First-principles data

PET-OMAD-S+D3(BJ) (machine-learned potential) run on ScSbSeTe2 in Cm, isolated sheet, 2 layers finished: cleavage energy = 0.69 J/m²
GGA-PBE run on ZnInAlO4 in R3m, (11-20) surface, 8.2 Å film finished: conduction band minimum below the vacuum level = 4.40 eV
PET-OMat-S (machine-learned potential) run on Ga2AlBN2P2 in Pm finished: ΔEf = -0.38 eV per atom
LAK run on Cu2GaAlO4 in Pnnm, (001)-oriented surface, 7.3 Å film finished: E_vac − E_VBM = 4.73 eV
PW91 run on Hf6ZrC7 in R-3m finished: D(E) averaged from about 0.4 eV below to about 0.4 eV above EF = 0.152 states/eV per atom
r2SCAN meta-GGA run on In5P3Sb2 in Cm finished: cell parameter a = 14.41 Å, cell length b = 4.359 Å, unit cell dimension c = 10.69 Å, ρ = 5.177 g/cm3, nearest-neighbor distance averaged over all atoms = 2.614 Å, β (conventional cell) = 119.5 deg
rev-vdW-DF2 run on HSnPO3 in Cc, isolated sheet, 2 layers finished: cleavage energy = 0.30 J/m²
r²SCAN+D3(BJ) run on hexagonal GaTe in P63/mmc, sheet, 1 layer finished: cleavage energy = 0.25 J/m²
GGA-PBE run on Pb2CGe in P63mc, (10-10)-oriented surface, 7.1 Å film finished: electron work function = 4.25 eV
GGA-PBEsol run on TaWMoP3 in Amm2 finished: cell parameter a = 3.214 Å, cell length b = 3.235 Å, unit cell dimension c = 16.85 Å
PBE+D3(BJ) run on TaMoSSe3 in P3m1, neutral V_{Ta}, 24-atom cell, from the pure elements finished: formation enthalpy = 3.83 eV
GGA-PBEsol run on Ta2Mo2AsP3 in Cm, (010)-oriented surface, 8.3 Å film finished: electron work function = 4.70 eV
r2SCAN meta-GGA run on Ga5PAs2Sb2 in R3m, (11-20)-oriented surface, 6.2 Å film finished: γ_surf = 0.63 J/m²
PBE+D3(BJ) run on WMoS3Se in P3m1, neutral S vacancy (site 1 of 3), 24-atom cell, from the pure elements finished: formation enthalpy = 3.52 eV
GGA-PBE run on BaFe2PAs in I4mm (remark: without LO-TO splitting) finished: highest Γ-point phonon frequency = 400 cm^-1
r²SCAN+rVV10 run on CoAs (cobalt arsenide) in Pnma, (010)-oriented surface, 7.0 Å film finished: D(E) averaged from about 0.4 eV below to about 0.4 eV above EF = 0.574 states/eV per atom, spin polarisation in the vicinity of the Fermi level = -32.27 %, maximum site-projected spin moment = 1.155 Bohr magnetons